the reactant complex of the gas-phase abstraction Al(CH3CH(CH3)O)(CH3)2 + O → Al(CH3CH(CH3)O)(CH2)(CH3) + OH, triplet by PW6B95-D3(BJ)//ωB97X-D3(BJ) (remark: not checked against measurements) -> ΔH(298 K) relative to separated reactants -154.9 kJ/mol
amorphous Al2O3 with 7.2 OH per nm², surface O atom (bonded to 3 Al; accepting an H bond from O; 2.9 Å below the adsorbate-free surface's top heavy atom) beside intact adsorbed octafluorocyclobutane, coverage 0.90 per nm² by PBEsol ΔSCF on r2SCAN+rVV10 geometries (remark: its lab check passed, but had no case like this; one small patch, and a learned potential made the glass; the surface is metastable, as it has a lower form; a bond of the surface opens) -> E_B(O 1s) (adsorbate-free surface E_vac = 0, calibrated to one experimental line) 535.91 eV, ΔE_B(O 1s) relative to the substrate line -0.13 eV
cadmium telluride (F-43m), (110)[1-10] shear loading, all other σ_ij = 0 by RPBE (remark: the same calculation in r2SCAN missed its lab check; in r2SCAN an instability sets in before the peak) -> ideal shear strength (first maximum of the true stress) 3.14 GPa
W (bcc) sigma-5 (210)[001] symmetric tilt boundary containing C, areal solute density 1/0.90 nm⁻² by DFT-PBEsol (remark: only its sign in r2SCAN was checked against measurements) -> change in Griffith work of interfacial separation per solute atom (Rice-Wang, negative if embrittling), solute at the energetically preferred site on either fracture surface -0.46 eV
reaction Ti(CH3CH(CH3)O)* → Ti(CH3CH(CH2)O)* + H* on Si/Ti-terminated C54-TiSi2(131) (axes a < b < c) by rev-vdW-DF2 (remark: the barrier may be too low, as DFT didn't follow the whole path) -> d(C–H) at the transition state for the bond being cleaved 1.49 Å, imaginary frequency of the transition state (magnitude, rigid slab) 1126 cm-1, q_ads(TS), net Bader charge 0.22 e, zero-point energy contribution to the forward activation barrier -0.17 eV
P42/nmc tetragonal ZrO2:(Sc,H), Sc on 3.12% of cation sites, H on 1.56% of anion sites, zero stress, one Zr31ScO63H special quasirandom structure (SQS) by DFT (r2SCAN) (remark: the same calculation in r2SCAN+rVV10 missed its lab check) -> E − E_Pca2_1 31.0 meV per formula unit
Ba,Ta-codoped polar orthorhombic Hf0.5Zr0.5O2 (Pca2₁) with 3.12% Ba and 6.25% Ta on the cation sites, zero stress, one Zr15Hf14Ta2BaO64 special quasirandom structure (SQS) by HSE06 on r2SCAN+rVV10 geometries (remark: not checked against measurements) -> computed band gap (counting any defect levels) 4.97 eV
zirconium disilicide (Cmcm), v_Zr migration, self-diffusion, c shortest and b longest axis (c < a < b), element-rich conditions fixed by the pure elements or spontaneous vacancies, secondary phases disregarded by RPBE on r2SCAN geometries (remark: the same calculation in r2SCAN missed its lab check; a lower path may be missing; diffusion in real samples may be far faster) -> Q with thermal equilibrium vacancies (Zr-rich limit) 8.09 eV, Q with thermal equilibrium vacancies (Si-rich limit) 6.43 eV
amorphous In-Zn mixed oxide with a molar In-to-Zn ratio of 2:1, In atom (bonded to 6 O; 3.32 Å from the defect) at an O vacancy holding one H (charge -1; as H on metal; the missing O was bonded to 3 In; nearest metals In at 1.7 Å, In at 1.9 Å, In at 2.2 Å, In at 3.3 Å and In at 3.7 Å) by DFT (r2SCAN) (remark: such values missed their lab check, which had only other elements; a learned potential made the glass; it may ionize in a larger cell; metals trap two of the electrons, and in HSE06 such forms are almost never as stable as charge +1) -> ¹¹⁵In C_Q 187 MHz, EFG asymmetry parameter η 0.76
decomposition of adsorbed Mo(N(CH3)2)4 into Mo(CH3NCH2)(N(CH3)2)3* plus H* on molybdenum ((321) facet) preloaded with 6.6 CO per square nanometre, surface cell area 1.67 nm² by r2SCAN+rVV10//rev-vdW-DF2 (remark: the same calculation in rev-vdW-DF2 missed its lab check on clean surfaces' barriers; the layer rearranges into a higher form than its reference, and a lower one may exist) -> forward barrier E_a,fwd, referenced to the adsorbed reactant 0.58 eV
cyclo[CCHCHCHCHCH]_ad → CHCHCHCHCHC_ad on the (0001) surface of Co by r2SCAN+rVV10//rev-vdW-DF2 (remark: not checked against measurements; its magnetic state may differ from rev-vdW-DF2's) -> Δ_rE for separately adsorbed species 0.34 eV
clean rutile GeO2 (110) surface, ordered monolayer of the thiol C4H10S (R-SH → RS* + H*, R = butyl, H* on a surface anion), grafting density 3.74 molecules/nm², 2 per simulation cell by BEEF-vdW on rev-vdW-DF2 geometries (remark: this kind of calculation missed its lab check; sensitive to the slab's thickness; such changes were mostly too negative) -> work function shift ΔΦ on coating (vacuum-level step, excluding band bending) -1.82 eV
amorphous In-Ga oxide (In:Ga = 2:1), O atom (bonded to 2 In and 1 Ga; 2.74 Å from the defect) at an O vacancy holding two H (charge 0; as two H on metals; the missing O was bonded to 1 In and 2 Ga; nearest metals Ga at 1.9 Å, Ga at 2.0 Å, In at 2.5 Å, In at 3.1 Å and In at 3.3 Å) by LAK on r2SCAN geometries (remark: such values missed their lab check; a learned potential made the glass) -> ¹⁷O C_Q 4.89 MHz
monoclinic HfO2(-111), starting from the bare surface, with 2 F put in place of O at 10.7 per nm², recoil ejection of HfF5 from the surface, kick along the outward normal to the group HfF5 as a whole with ligands that it shared with its neighbours, which has 2 Hf-F and 3 F-Hf bonds to the surface and whose Hf lies 1.89 Å below the highest atom, 1.31 nm² cell at 0 K, one trajectory after a recoil of 8.789 eV, the departing fragment being the kicked atoms with any ligands that hung on them, less any that have broken away by r2SCAN molecular dynamics (remark: may be off, as the trajectory didn't conserve energy well) -> rise of the departing fragment at a time of 318 fs 3.51 Å, rise of the departing fragment at a time of 383.99 fs 4.25 Å, rise of the departing fragment at a time of 416.76 fs 4.52 Å
amorphous SiO2 with 4.1 F per nm², C atom (bonded to 3 H and Al; one of 2 alike) of intact adsorbed AlMe2Cl, coverage 0.69 per nm² by HSE06 ΔSCF on r2SCAN+rVV10 geometries (remark: not checked against measurements; one small patch, and a learned potential made the glass; the surface is metastable, as it has a lower form; at best metastable, as a reacted form is lower) -> C 1s XPS chemical shift vs. gas-phase Al(CH3)2Cl (its C bonded to 3 H and Al) -0.90 eV
the aqueous equilibrium [WO2(C2H3O2)(OH)2(H2O)]⁻ + C2H4O2 ⇌ [WO2(C2H3O2)2(OH)(H2O)]⁻ + H2O, ligand, in any protonation state: acetate by LC-ωPBE-D3(BJ)/SMD//B3LYP-D4 with no outer waters (remark: not checked against measurements, and ωB97M-V/SMD's mean absolute error on binding constants is 9.3 log units) -> log K at 25 °C -1.4
gas-phase Pd(CO)2⁺ production via e⁻ + Pd(CO)3 → Pd(CO)2⁺ + CO + 2e⁻ by CCSD(T)//ωB97X-D3(BJ) (remark: not checked against measurements; a large triples correction) -> E_th (thermochemical, 0 K) 9.13 eV
C dangling bond (three Si back bonds) near the interface of SiO2 with the polar faces of 4H-SiC, 0.8 Å into the 4H-SiC from interface 2, the C face, (000-1), of 4H-SiC against SiO2, total charge 0, reaction: C-F → bare C + F in a nearby bond by HISS (remark: one path at one site in one model; the products have a lower arrangement; not checked against measurements) -> ΔE_rxn 4.59 eV
4H-silicon carbide, Ti_Si-F_C pair, most stable configuration of each charge state by hybrid DFT (HSE06) (remark: its two charges lie on unlike sites or axes; not checked against measurements) -> trap level E_t − E_v (+/0) 2.00 eV, pressure coefficient of ε(+1/0) − E_V 15 meV/GPa, ∂(E_CBM − ε(+1/0))/∂P -12 meV/GPa
a single Cr adatom on Rh(110) by transition-state theory on RPBE with PBEsol's prefactor (remark: the same calculation in r2SCAN+rVV10 missed its lab check on barriers) -> hopping rate per path in the second easiest direction at 25 °C 3.1e-06 s⁻¹, hopping rate per path in the second easiest direction at 100 °C 0.011 s⁻¹, hopping rate per path in the second easiest direction at 250 °C 130 s⁻¹, hopping rate per path in the second easiest direction at 400 °C 23000 s⁻¹
amorphous In-Zn mixed oxide with a molar In-to-Zn ratio of 1:3, Zn atom (bonded to 4 O; 3.19 Å from the defect) at an O vacancy (charge 0; the missing O was bonded to 2 In and 2 Zn; nearest metals Zn at 1.8 Å, In at 2.2 Å, In at 2.2 Å, Zn at 2.4 Å and Zn at 3.1 Å) by DFT (r2SCAN) (remark: not checked against measurements; a learned potential made the glass; it may ionize in a larger cell; with the core hole its sign may differ) -> initial-state Zn 1s core-level binding energy shift relative to the Zn average in the defect-free film 0.20 eV, Zn 1s binding energy shift in the initial-state approximation, relative to the same atom without the defect 0.04 eV
TaSi2 (P6222), free-standing 1.09 nm thick (0001) film, 5 atomic layers by DFT (r2SCAN) -> relaxed interlayer distance between layers 1 and 2 from the top 2.213 Å, relaxed interlayer distance between layers 2 and 3 from the top 2.200 Å, relaxed interlayer distance between layers 3 and 4 from the top 2.200 Å
Si(111), with one OH on each top Si atom, ordered monolayer of the aminosilane C16H37NSi (O-H* + R-SiMe2(NMe2) → O-SiMe2R* + HNMe2, R = dodecyl) by r2SCAN+rVV10 on rev-vdW-DF2 geometries (remark: not checked against measurements; a small difference, which magnifies errors) -> reaction energy ΔE_r per molecule inserted into the monolayer (from 2.23 to 2.61 molecules/nm², negative if downhill) -1.7 eV
the aqueous reaction HF + [SiF3(BH3)]⁻ → SiF4 + [BH4]⁻, undissociated molecules at 1 mol/L in pure water, no explicit solvent by LC-ωPBE-D3(BJ)/SMD//B3LYP-D4 (remark: checked against only a few measurements; the continuum hydrates HF too weakly; continuum solvation is poor at so high a charge) -> free energy of reaction ΔG_r (T = 25 °C) -51.6 kJ/mol